[r²SCAN] TiMnSn [P6_3/mmc, no. 194]: plasma energy ħω_p = 4.22 eV, root-mean-square Fermi velocity = 4.52 ×10⁵ m/s, bulk resistivity × electron mean free path = 13.8 ×10⁻¹⁶ Ω m², lowest plasma frequency ωp = 3.42 eV, Drude plasma energy (maximum over directions) = 5.47 eV, resistivity scaling figure of merit ρλ for the best axis = 9.66 ×10⁻¹⁶ Ω m²
[r²SCAN+rVV10] Rb2CdU3S8 [R3m, no. 160]: ⟨V_Bader⟩(Rb) = 29.3 Å3, ⟨V_Bader⟩(Cd) = 18.0 Å3, ⟨V_Bader⟩(U) = 19.6 Å3, ⟨V_Bader⟩(S) = 33.2 Å3
[r²SCAN] CoRuGa2 [P4/mmm, no. 123]: magnitude of the Ru quadrupole coupling constant = 9.65 MHz, highest-frequency Ru NQR line = 2.79 MHz, gallium electric field gradient (Vzz) = 3.61 ×10²¹ V/m², asymmetry parameter η of the Ga EFG tensor = 0.61, magnitude of the Ga quadrupole coupling constant = 14.9 MHz, highest-frequency Ga NQR line = 7.92 MHz
[r²SCAN with spin–orbit coupling] ScTi3Fe8 [R3m, no. 160]: local orbital moment on Sc for spin quantisation along the c axis = -0.002 μ_B, μ_orb of Sc (spins ∥ a) = -0.002 μ_B